{"compound": "Ta4GaTe4Se4", "space_group": "F-43m", "system": "Ge substituting for Ga, 1 in 4", "method": "BEEF-vdW", "electronic density of states near the Fermi level (within about 0.4 eV) [states/eV per atom]": 0.612}
{"compound": "BNi2", "space_group": "I4/mcm", "system": "substitutional Al impurity at the B site (AlB), Al doping level: 12.5%", "method": "HISS", "electronic density of states near the Fermi level (within about 0.4 eV) [states/eV per atom]": 0.344}
{"compound": "Heusler AlCo2Nb", "system": "substitutional Cd impurity at the Co site (CdCo), Cd doping level: 12.5%", "method": "DFT-r2SCAN", "electronic density of states near the Fermi level (within about 0.4 eV) [states/eV per atom]": 0.286, "spin polarisation of the electronic states near the Fermi level [%]": 22.51, "net magnetic moment of the simulation cell (spin only) [Bohr magnetons]": 7.512, "maximum local spin moment [Bohr magnetons]": 1.340}
{"compound": "GaPtSr", "space_group": "P-6m2", "system": "neutral interstitial C (C(i)), supercell of 24 atoms", "method": "DFT-HSE06", "electronic density of states near the Fermi level (within about 0.4 eV) [states/eV per atom]": 0.454}
{"compound": "Ta12VMo11C4N12", "space_group": "I4mm", "method": "optB86b-vdW", "electronic density of states near the Fermi level (within about 0.4 eV) [states/eV per atom]": 0.442}
{"compound": "Ge9C", "space_group": "R3m", "method": "DFT-r2SCAN", "electronic density of states near the Fermi level (within about 0.4 eV) [states/eV per atom]": 0.069}
{"compound": "Ta2NbMoS8", "space_group": "Pmm2", "system": "neutral S vacancy (next to 2 Nb and 1 Ta), 24-atom cell", "method": "rVV10", "electronic density of states near the Fermi level (within about 0.4 eV) [states/eV per atom]": 0.454}
{"compound": "Au3Mn2Pd", "space_group": "Cmmm", "system": "neutral Au antisite on the Pd site (AuPd), supercell of 36 atoms", "method": "DFT-PBEsol", "electronic density of states near the Fermi level (within about 0.4 eV) [states/eV per atom]": 0.527, "net magnetic moment of the simulation cell (spin only) [Bohr magnetons]": 0.000, "maximum local spin moment [Bohr magnetons]": 3.968}
{"compound": "NbS8Ta2W", "space_group": "P3m1", "system": "substitutional Se impurity at the S site (SeS) (site 4 of 8), 1 out of 32", "method": "r²SCAN+rVV10", "remark": "doubtful: the cells may differ in a second way, such as a distortion that only some of them made, so their differences needn't come from the stated change", "electronic density of states near the Fermi level (within about 0.4 eV) [states/eV per atom]": 0.464}
{"compound": "PdScSi", "space_group": "P31m", "system": "substitutional Ta impurity at the Sc site (TaSc), 1 out of 9", "method": "r²SCAN+SOC", "electronic density of states near the Fermi level (within about 0.4 eV) [states/eV per atom]": 0.483}
{"compound": "Ge4PdPt3Y2", "space_group": "C222", "method": "DFT-PBEsol", "electronic density of states near the Fermi level (within about 0.4 eV) [states/eV per atom]": 0.484}
{"compound": "BiY5Zn2", "space_group": "I4/mcm", "system": "neutral Zn vacancy (VZn), supercell of 32 atoms", "method": "DFT-PBEsol", "electronic density of states near the Fermi level (within about 0.4 eV) [states/eV per atom]": 1.006}
{"compound": "orthorhombic B2Ru", "system": "substitutional Sb impurity at the Ru site (SbRu), Sb doping level: 25%", "method": "HSE12", "electronic density of states near the Fermi level (within about 0.4 eV) [states/eV per atom]": 0.187}
{"compound": "Cu2MgSr", "space_group": "P63/mmc", "system": "neutral Cu vacancy (VCu), supercell of 32 atoms", "method": "SG4", "electronic density of states near the Fermi level (within about 0.4 eV) [states/eV per atom]": 0.496}
{"compound": "Au5Pd5Sc2", "space_group": "C2/m", "system": "substitutional Cd impurity at the Au site (CdAu) (next to 4 Au, 6 Pd and 2 Sc), 1 out of 15", "method": "rev-vdW-DF2", "electronic density of states near the Fermi level (within about 0.4 eV) [states/eV per atom]": 0.332}
{"compound": "AgAl2Mn", "space_group": "P4/mmm", "method": "DFT-HSE06", "electronic density of states near the Fermi level (within about 0.4 eV) [states/eV per atom]": 0.255, "spin polarisation of the electronic states near the Fermi level [%]": -3.94, "maximum local spin moment [Bohr magnetons]": 3.744}